G0W0@ωB97X-D3(BJ)//ωB97X-D3(BJ) predicts that gaseous MnF3 (name: manganese trifluoride) (remark: not checked against measurements) has an ionisation energy of occupied level 7, counted from the highest, degenerate levels grouped of 15.5 eV, an ionisation energy of occupied level 8, counted from the highest, degenerate levels grouped of 15.9 eV, an ionisation energy of occupied level 9, counted from the highest, degenerate levels grouped of 16.4 eV, an ionisation energy of occupied level 10, counted from the highest, degenerate levels grouped of 16.8 eV, an ionisation energy of occupied level 11, counted from the highest, degenerate levels grouped of 16.9 eV and an ionisation energy of occupied level 12, counted from the highest, degenerate levels grouped of 17.0 eV.

G0W0@ωB97X-D3(BJ)//ωB97X-D3(BJ) predicts that gaseous Pd(OAc)2 (name: bis(acetato)palladium) (remark: not checked against measurements) has an ionisation energy of occupied level 7, counted from the highest, degenerate levels grouped of 12.3 eV, an ionisation energy of occupied level 8, counted from the highest, degenerate levels grouped of 12.6 eV, an ionisation energy of occupied level 9, counted from the highest, degenerate levels grouped of 13.1 eV, an ionisation energy of occupied level 10, counted from the highest, degenerate levels grouped of 14.3 eV, an ionisation energy of occupied level 11, counted from the highest, degenerate levels grouped of 14.8 eV and an ionisation energy of occupied level 12, counted from the highest, degenerate levels grouped of 16.3 eV.